With HSE06, we obtain for Cr substituting for vanadium (6-fold site) in Ta4V9 (R-3m) (1 out of 36) a substitution energy of 0.86 eV. Calculations on In substituting for Zn (site 2 of 2) in HgZn2Te3 (Cc) (1 out of 12) with r2SCAN+SOC (remark: doubtful: it includes the strain energy of another functional's geometry) yield a substitution energy of 1.13 eV. With r2SCAN+D3(BJ), we obtain for Cl substituting for S (site 1 of 2) in SnPt3S4Se4 (P-3m1) (1 out of 16) a substitution energy of 0.69 eV. Calculations on Sn substituting for Zn in stannite Cu2ZnGeTe4 (1 out of 4) with WC (remark: doubtful: it includes the strain energy of another functional's geometry) yield a substitution energy of 0.80 eV. Calculations on Cd substituting for In (site 2 of 3) in In3Ga2Al3As8 (P222) (1 in 6) with LDA (remark: doubtful: it includes the strain energy of another functional's geometry) yield a substitution energy of 0.88 eV. Calculations on Sn substituting for Ga in LaZn5Ga2 (Immm) (1 out of 8) with r²SCAN yield a substitution energy of 0.55 eV. Calculations on Al substituting for Zn in Mg5Zn (R32) (1 out of 8) with r2SCAN+SOC (remark: doubtful: it includes the strain energy of another functional's geometry) yield a substitution energy of 0.14 eV. With r²SCAN, we obtain for Zr substituting for Hf in HfNb2C2 (C2/m) (1 out of 7) a substitution energy of 0.00 eV. Calculations on Zn substituting for Au in Pd3AuBi6Sb2 (R-3) (1 in 4) with PBEsol yield a substitution energy of 0.53 eV. With r²SCAN, we obtain for Cu substituting for Nb in WC-type NbN (P-6m2) (1 in 18) a substitution energy of 4.09 eV. Calculations on Pd substituting for Zn in zincblende zinc sulfide (1 out of 16) with MS0 (remark: doubtful: it includes the strain energy of another functional's geometry) yield a substitution energy of 2.80 eV. Calculations on Cd substituting for Al (site 1 of 4) in InAl4P2As3 (Imm2) (1 in 12) with r²SCAN yield a substitution energy of 1.78 eV.